Crystal  Symmetry  Method  Result
tetragonal Au2 Ti1 Zn1  P4/mmm  r²SCAN  magnetisation 0.19 T; spin polarisation at Fermi level 35 %
Ti5MoCo4  P4/mmm  r²SCAN  magnetisation 0.25 T; spin polarisation at Fermi level 30 %
orthorhombic Mn3 Zn5  Cmmm  r²SCAN  magnetisation 0.38 T; spin polarisation at Fermi level -12 %
tetragonal Ba4 Co2 I5 Se4  I4/m  r2SCAN+rVV10  magnetisation 0.023 T
KNaRhO3  C2/m  r²SCAN  magnetisation 0.16 T; spin polarisation at Fermi level -100 %
hexagonal La6 Mn1 Sb2  P-62m  r2SCAN+rVV10  magnetisation 0.049 T; spin polarisation at Fermi level 17 %
triclinic Ag2 Al1 Ba1 F8  P-1  r²SCAN  magnetisation 0.072 T
trigonal Ba3 Ga2 Nb1 O9  P-3m1  r²SCAN  magnetisation 0.060 T; spin polarisation at Fermi level -100 %
monoclinic Au2 Br1 Cs6 I2  C2/m  r2SCAN+rVV10  magnetisation 0.019 T; spin polarisation at Fermi level 16 %
Cu2TaSe4  P-42m  r2SCAN+rVV10  magnetisation 0.047 T; spin polarisation at Fermi level -25 %
La5Y2Mg  Fmm2  r²SCAN  magnetisation 0.031 T; spin polarisation at Fermi level 3 %
triclinic F5 Mn3 O1  P-1  r2SCAN+U  magnetisation 1.47 T; spin polarisation at Fermi level 100 %
monoclinic Se3 Ta2  C2/m  r²SCAN  magnetisation 0.014 T; spin polarisation at Fermi level 12 %
rhombohedral K4 Te8 U1 Y3  R-3m  r2SCAN+rVV10  magnetisation 0.062 T
tetragonal Pt3 Rh1  P4/mmm  r²SCAN  magnetisation 0.39 T; spin polarisation at Fermi level 15 %
rhombohedral Cr8 Fe1 S16 Zn3  R3m  r²SCAN  magnetisation 0.33 T
monoclinic Br6 Ce1 K1 Rb2  P2_1/c  r2SCAN+U  magnetisation 0.029 T
tetragonal B8 Ni2 Ru18 Ti9  P4/mbm  r²SCAN  magnetisation 0.092 T; spin polarisation at Fermi level -4 %
RbLiCu2(SO4)2(OH)·H2O  Cm  r2SCAN+U  magnetisation 0.052 T
Fe3(PO4)4  P21/c  r2SCAN+U  magnetisation 0.49 T; spin polarisation at Fermi level 100 %
rhombohedral ordered BaMg1.5Zn0.5  R-3m  r²SCAN  magnetisation 0.028 T; spin polarisation at Fermi level -4 %
tetragonal Ru1 Zn3  I4/mmm  r²SCAN  magnetisation 0.10 T; spin polarisation at Fermi level 3 %
orthorhombic B2 Cr1 Fe3  Fmm2  r²SCAN  magnetisation 1.54 T; spin polarisation at Fermi level -27 %
triclinic Ag1 Cl4 O1 Os1  P-1  r2SCAN+rVV10  magnetisation 0.045 T; spin polarisation at Fermi level -23 %
Fr2RaZn3F12  R-3m  r²SCAN  magnetisation 0.076 T; spin polarisation at Fermi level -100 %
orthorhombic Cr1 Cu1 S3 Sr1  Cmcm  r²SCAN  magnetisation 0.31 T
cubic Ca1 Cu3 Ga2 O12 Ru2  Pn-3  r2SCAN+U  magnetisation 0.17 T
triclinic Br1 Eu1 Mo1 O4  P-1  r²SCAN  magnetisation 0.55 T; spin polarisation at Fermi level 85 %
monoclinic Cl6 Co1 Rb1 Y1  C2  r2SCAN+U+rVV10  magnetisation 0.13 T
monoclinic At1 Ca2 Ni1 O6  P2_1/c  r2SCAN+U  magnetisation 0.094 T; spin polarisation at Fermi level -34 %
rhombohedral Fe9 Mo2 Zr1  R-3m  r²SCAN  magnetisation 1.52 T; spin polarisation at Fermi level 21 %
triclinic C12H24N2O6S2V  P1  r2SCAN+rVV10  magnetisation 0.028 T